Calculated properties

With r2SCAN meta-GGA, we obtain for ZrPd5P [P4/mmm] an average QTAIM charge of Zr of 1.84 e, an average QTAIM charge of Pd of -0.36 e and an average QTAIM charge of P of -0.06 e.

Calculations on TaNb2Sn intermetallic [Ama2] with r2SCAN meta-GGA yield an average QTAIM charge of Ta of 0.23 e, an average QTAIM charge of Nb of 0.36 e and an average QTAIM charge of Sn of -0.94 e.

With r2SCAN meta-GGA, we obtain for Er3Pt4 intermetallic [R-3] an average QTAIM charge of Er of 1.71 e and an average QTAIM charge of Pt of -1.28 e.

With r2SCAN meta-GGA, we obtain for strontium palladium zinc silicide (SrPdZnSi2) [I-4m2] an average QTAIM charge of Sr of 1.36 e, an average QTAIM charge of Pd of -0.79 e, an average QTAIM charge of Zn of 0.14 e and an average QTAIM charge of Si of -0.36 e.

With r2SCAN+rVV10, we obtain for cesium potassium lead chloride (CsK2PbCl5) [Immm] an average QTAIM charge of Cs of 0.90 e, an average QTAIM charge of K of 0.87 e, an average QTAIM charge of Pb of 1.29 e and an average QTAIM charge of Cl of -0.79 e.

With r2SCAN+rVV10, we obtain for C6H6BNO4 [P21/c] an average QTAIM charge of C of -0.07 e, an average QTAIM charge of H of 0.28 e, an average QTAIM charge of B of 2.31 e, an average QTAIM charge of O of -0.98 e and an average QTAIM charge of N of 0.34 e.

Calculations on TiPtCu2 intermetallic [P2_1/m] with r2SCAN meta-GGA yield an average QTAIM charge of Ti of 1.54 e, an average QTAIM charge of Pt of -1.14 e and an average QTAIM charge of Cu of -0.20 e.

With r2SCAN meta-GGA, we obtain for ScMgZn2 intermetallic [P6_3/mmc] an average QTAIM charge of Sc of 1.43 e, an average QTAIM charge of Mg of 1.47 e and an average QTAIM charge of Zn of -1.45 e.

With r2SCAN+rVV10, we obtain for magnesium indium selenide (Mg3InSe4) [P-43m] an average QTAIM charge of Mg of 1.65 e, an average QTAIM charge of In of 0.83 e and an average QTAIM charge of Se of -1.44 e.

Calculations on Cu4Au intermetallic [I4/m] with r2SCAN meta-GGA yield an average QTAIM charge of Cu of 0.15 e and an average QTAIM charge of Au of -0.59 e.

With r2SCAN+rVV10, we obtain for C14H13IN2O3 [P-1] an average QTAIM charge of C of 0.17 e, an average QTAIM charge of H of 0.07 e, an average QTAIM charge of O of -0.96 e, an average QTAIM charge of N of -0.29 e and an average QTAIM charge of I of 0.18 e.

Calculations on NaGeCl3 [P21/c] with r2SCAN+rVV10 yield an average QTAIM charge of Na of 0.89 e, an average QTAIM charge of Ge of 1.16 e and an average QTAIM charge of Cl of -0.68 e.

Calculations on ZrNi4Au intermetallic [F-43m] with r2SCAN meta-GGA yield an average QTAIM charge of Zr of 1.77 e, an average QTAIM charge of Ni of -0.26 e and an average QTAIM charge of Au of -0.73 e.

Calculations on Nb3CoAl2C [Fd-3m] with r2SCAN meta-GGA yield an average QTAIM charge of Nb of 1.00 e, an average QTAIM charge of Co of -2.80 e, an average QTAIM charge of Al of 0.88 e and an average QTAIM charge of C of -1.96 e.

Calculations on Y3Au2Al3 intermetallic [P-62m] with r2SCAN meta-GGA yield an average QTAIM charge of Y of 1.66 e, an average QTAIM charge of Au of -2.03 e and an average QTAIM charge of Al of -0.30 e.

Calculations on La2In intermetallic [Cmcm] with r2SCAN meta-GGA yield an average QTAIM charge of La of 0.71 e and an average QTAIM charge of In of -1.42 e.

With r2SCAN meta-GGA, we obtain for lithium thallium bismuth oxide (LiTlBi2O6) [R3] an average QTAIM charge of Li of 0.91 e, an average QTAIM charge of Tl of 1.56 e, an average QTAIM charge of Bi of 2.28 e and an average QTAIM charge of O of -1.17 e.

With r2SCAN meta-GGA, we obtain for HfTi2Ni4Sb4 [I-42m] an average QTAIM charge of Hf of 1.61 e, an average QTAIM charge of Ti of 1.41 e, an average QTAIM charge of Ni of -0.75 e and an average QTAIM charge of Sb of -0.35 e.

With r2SCAN meta-GGA, we obtain for NaLaCu2P2 [P-3m1] an average QTAIM charge of Na of 0.83 e, an average QTAIM charge of La of 1.63 e, an average QTAIM charge of Cu of 0.01 e and an average QTAIM charge of P of -1.24 e.

Calculations on ordered YIn0.8Al0.2 [P4/mmm] with r2SCAN meta-GGA yield an average QTAIM charge of Y of 1.39 e, an average QTAIM charge of In of -1.38 e and an average QTAIM charge of Al of -1.40 e.

Calculations on Ga2Ag2Se3S [C2] with r2SCAN meta-GGA yield an average QTAIM charge of Ag of 0.37 e, an average QTAIM charge of Ga of 1.15 e, an average QTAIM charge of Se of -0.72 e and an average QTAIM charge of S of -0.88 e.

With r2SCAN meta-GGA, we obtain for strontium palladium aluminum silicide (Sr2Pd3Al4Si) [P-4m2] an average QTAIM charge of Sr of 1.37 e, an average QTAIM charge of Pd of -2.23 e, an average QTAIM charge of Al of 1.38 e and an average QTAIM charge of Si of -1.59 e.

Calculations on ruthenium aluminum silicide (Ru2AlSi) [P4/mmm] with r2SCAN meta-GGA yield an average QTAIM charge of Ru of -1.41 e, an average QTAIM charge of Al of 2.21 e and an average QTAIM charge of Si of 0.60 e.

With r2SCAN meta-GGA, we obtain for NbFeNiAl intermetallic [F-43m] an average QTAIM charge of Nb of 0.99 e, an average QTAIM charge of Fe of -1.21 e, an average QTAIM charge of Ni of -1.23 e and an average QTAIM charge of Al of 1.45 e.